DFT results

crystal  space group  method  net spin moment [Bohr magnetons per atom]
NaO5Ta2  Cmmm  r²SCAN+rVV10  0.00
Nb2Se  C2/m  r²SCAN  0.00
ClH4I3Sr4  Pmm2  r²SCAN+rVV10  0.00
strontium metaniobate  C2/m  r²SCAN  0.00
BiBrISb  C2/m  r²SCAN+rVV10  0.00
BaCs2O6Te2  R-3m  r²SCAN+rVV10  0.00
filled β-cristobalite-type CsN2Ta  Fd-3m  r²SCAN  0.00
lithium phosphorodifluoridate  C2/m  r²SCAN  0.00
cesium trichlorotitanate(III)  P-6m2  PBE  0.00
TaNbS2Cl2  P3m1  vdW-DF-cx  0.00
Br2SeSn2  P2_1/m  r²SCAN+rVV10  0.00
NbSeTe  P3m1  vdW-DF3-opt2  0.00